DFT results

r2SCAN with semicore states gives an In atom (bonded to 5 O at 2.10 to 2.18 Å) in amorphous-phase InGaZnO4 (pristine structure from quench run 4) (remark: such values missed their lab check, which had only other elements; a learned potential made the glass) a C_Q(¹¹⁵In) of 118 MHz.
LAK on r2SCAN geometries predicts that an In atom (with a share of the trapped electrons; neighbours O at 2.10, 2.17, 2.24, 2.37 and 2.49 Å; nearest metal In at 3.07 Å; 1.82 Å from the defect) at an O vacancy holding one H (charge -1; as H on metal; the missing O was bonded to 2 In and 1 Zn; nearest metals In at 1.6 Å, In at 1.8 Å, Zn at 2.3 Å, In at 3.2 Å and In at 3.3 Å) in a-InZnO (In:Zn = 1:1) (remark: such values missed their lab check, which had only other elements; a learned potential made the glass; the structure isn't a minimum in HSE06; it may ionize in a larger cell; metals trap two of the electrons, and in HSE06 such forms are almost never as stable as charge +1) has a C_Q(¹¹⁵In) of -230 MHz and an electric field gradient asymmetry parameter of 0.85.
r2SCAN meta-GGA gives an In atom (bonded to 6 O at 2.09 to 2.25 Å) in amorphous-phase In2O3 (pristine structure from quench run 3) (remark: such values missed their lab check, which had only other elements; a learned potential made the glass; the sign means little, as η is near 1) a C_Q(¹¹⁵In) of 210 MHz and an electric field gradient asymmetry parameter of 0.98.
LAK on r2SCAN geometries gives an In atom (bonded to 5 O; 3.50 Å from the defect) at interstitial H (charge -1; as H on metal; nearest metals In at 1.7 Å, In at 2.2 Å, Zn at 2.3 Å, Zn at 3.4 Å and In at 3.5 Å) in amorphous In-Ga-Zn oxide (In:Ga:Zn = 10:1:1) (remark: such values missed their lab check, which had only other elements; a learned potential made the glass; usually not the lowest form at this charge; includes a lasting rearrangement of the glass) a C_Q(¹¹⁵In) of -151 MHz.
r2SCAN meta-GGA gives an In atom (bonded to 5 O; 3.98 Å from the defect) at an O vacancy (charge 0; the missing O was bonded to 2 In, 1 Ga and 1 Zn; nearest metals In at 1.5 Å, In at 1.7 Å, Ga at 2.3 Å, Zn at 2.9 Å and Ga at 3.4 Å) in amorphous In-Ga-Zn oxide (In:Ga:Zn = 3:1:2) (remark: such values missed their lab check, which had only other elements; a learned potential made the glass; includes a lasting rearrangement of the glass) a C_Q(¹¹⁵In) of -227 MHz and an electric field gradient asymmetry parameter of 0.14.
HSE06 on r2SCAN geometries gives an In atom (bonded to 6 O at 2.09 to 2.53 Å) in amorphous phase of In-Ga-Zn-O with 2:1:1 cation stoichiometry (pristine structure from quench run 6) (remark: such values missed their lab check, which had only other elements; a learned potential made the glass; the sign means little, as η is near 1) a C_Q(¹¹⁵In) of -233 MHz.
HSE06 on r2SCAN geometries predicts that an In atom (bonded to 6 O at 2.13 to 2.30 Å) in amorphous In-Ga-Zn oxide (In:Ga:Zn = 4:2:3) (defect-free, quenched sample 4) (remark: such values missed their lab check, which had only other elements; a learned potential made the glass) has a C_Q(¹¹⁵In) of -199 MHz.
r2SCAN with semicore states gives an In atom (bonded to 6 O at 2.07 to 2.49 Å) in a-InGaO (In:Ga = 3:1) (pristine structure from quench run 2) (remark: such values missed their lab check, which had only other elements; a learned potential made the glass) a C_Q(¹¹⁵In) of -311 MHz.
HSE06 on r2SCAN geometries predicts that an In atom (bonded to 5 O; 3.11 Å from the defect) at an O vacancy holding two H (charge 0; as two H on metals; the missing O was bonded to 1 In and 3 Zn; nearest metals Zn at 1.9 Å, Zn at 1.9 Å, In at 2.1 Å, Zn at 2.2 Å and In at 3.6 Å) in amorphous phase of In-Ga-Zn-O with 5:1:6 cation stoichiometry (remark: such values missed their lab check, which had only other elements; a learned potential made the glass) has a C_Q(¹¹⁵In) of 342 MHz.
HSE06 on r2SCAN geometries predicts that an In atom (bonded to 6 O; 3.91 Å from the defect) at interstitial H (charge +1; as a hydroxyl; nearest metals Ga at 2.4 Å, Zn at 2.5 Å, Ga at 2.5 Å, Ga at 2.8 Å and In at 2.9 Å) in amorphous phase of In-Ga-Zn-O with 2:2:1 cation stoichiometry (remark: such values missed their lab check, which had only other elements; a learned potential made the glass; includes a lasting rearrangement of the glass; the sign means little, as η is near 1) has a C_Q(¹¹⁵In) of -126 MHz.
HSE06 on r2SCAN geometries predicts that an In atom (bonded to 6 O; 2.73 Å from the defect) at interstitial H (charge +1; as a hydroxyl; nearest metals Zn at 2.6 Å, In at 2.7 Å, Zn at 2.8 Å, In at 2.9 Å and In at 3.2 Å) in amorphous In-Zn oxide (In:Zn = 5:1) (remark: such values missed their lab check, which had only other elements; a learned potential made the glass) has a C_Q(¹¹⁵In) of 186 MHz.
r2SCAN meta-GGA gives an In atom (neighbours O at 2.01, 2.11, 2.11, 2.14 and 2.24 Å; nearest metal Zn at 3.17 Å; 2.41 Å from the defect) at interstitial H (charge +1; as a hydroxyl; nearest metals In at 2.4 Å, Ga at 2.5 Å, Ga at 2.6 Å, Ga at 2.8 Å and Ga at 3.0 Å) in amorphous In-Ga-Zn oxide (In:Ga:Zn = 1:4:1) (remark: such values missed their lab check, which had only other elements; a learned potential made the glass) a C_Q(¹¹⁵In) of -128 MHz and an electric field gradient asymmetry parameter of 0.15.
LAK on r2SCAN geometries predicts that an In atom (bonded to 5 O; to 6 O without the defect; 2.53 Å from the defect) at an O vacancy holding one H (charge +1; as H on metal; the missing O was bonded to 2 In and 2 Zn; nearest metals In at 2.1 Å, Zn at 2.2 Å, In at 2.5 Å, Zn at 2.7 Å and Zn at 2.7 Å) in amorphous In-Zn oxide (In:Zn = 1:3) (remark: such values missed their lab check, which had only other elements; a learned potential made the glass) has a C_Q(¹¹⁵In) of 140 MHz.
r2SCAN meta-GGA predicts that an In atom (neighbours O at 2.04, 2.09, 2.14, 2.22 and 2.27 Å; nearest metal Ga at 2.99 Å; 2.83 Å from the defect) at interstitial H (charge +1; as a hydroxyl; nearest metals In at 2.5 Å, In at 2.6 Å, Zn at 2.7 Å, In at 2.8 Å and Zn at 2.8 Å) in amorphous phase of In-Ga-Zn-O with 1:1:2 cation stoichiometry (remark: such values missed their lab check, which had only other elements; a learned potential made the glass) has a C_Q(¹¹⁵In) of 228 MHz and an electric field gradient asymmetry parameter of 0.40.
r2SCAN meta-GGA predicts that an In atom (bonded to 5 O; 3.89 Å from the defect) at an O vacancy (charge +2; the missing O was bonded to 1 Ga and 3 Zn; nearest metals Ga at 1.8 Å, Zn at 2.0 Å, Zn at 2.2 Å, Zn at 2.7 Å and In at 3.6 Å) in amorphous phase of In-Ga-Zn-O with 2:1:2 cation stoichiometry (remark: such values missed their lab check, which had only other elements; a learned potential made the glass; the sign means little, as η is near 1) has a C_Q(¹¹⁵In) of -247 MHz and an electric field gradient asymmetry parameter of 0.94.